Calculations on the (131) surface of SrScF5 [C2/c] with r2SCAN yield a surface formation energy of 0.59 J/m^2.

Calculations on tetragonal Si$_{4}$TaW [P4/mmm, tetragonal] with r2SCAN yield a V/N of 13.9 Å³ per atom.

When PdS2 (Pbca) is measured, the density is 4.75 g/cm³. Calculations on orthorhombic palladium disulfide with r2SCAN+rVV10 yield a crystallographic density D$_{x}$ of 4.95 g/cm³, a decomposition energy ΔE$_{d}$ (compound minus competing phases) of -30 meV atom⁻¹ and an energy of cohesion of 3.88 eV per atom.

Calculations on monoclinic CdCu$_{2}$Se$_{3}$SiTe (111) [Cm, monoclinic] with r2SCAN yield a surface formation energy of 0.39 J/m^2.

With r2SCAN+rVV10, we obtain for W2As3 [C2/m] a formation energy from the elements of -0.12 eV per atom.

Calculations on monoclinic As$_{2}$CdO$_{8}$Zr [C2/m, monoclinic] with r2SCAN yield a formation energy from the elements of -1.96 eV per atom.

Calculations on trigonal Ba$_{2}$Br$_{2}$Te [P$\bar{3}$m1, trigonal] with r2SCAN yield a theoretical E$_{gap}$ of 3.26 eV.

Calculations on interstitial O in Pb2SbI [R-3m] with a hydrogen-like model (on r2SCAN+rVV10's band mass) (remark: a hydrogen-like estimate) yield an acceptor energy level E$_{A}$ measured from the top of the valence band of 0.00 eV and a deepest defect transition level, from the nearer of the VBM and CBM of 0.00 eV.